Simulation summary

Calculations on Ge2Si (P3m1) (+0.75% uniaxial strain along [11-20]) with PET-MAD-S 1.6 (machine-learned potential) yield an E(ε) − E(0) of 0.344 meV atom⁻¹ and an applied uniaxial stress (σ > 0 for tension) of 0.758 GPa.
Calculations on MgZn$_{2}$PSb (P4mm) with PBEsol yield a DOS near E$_{F}$ (about ±0.2 eV) of 0.295 states/eV per atom.